LAK predicts that B2 WMo (Pm$\bar{3}$m) (at p = 6 GPa) (remark: doubtful: it includes the strain energy of another functional's geometry) has a H − H(CuPt-type) of -458.2 meV/atom.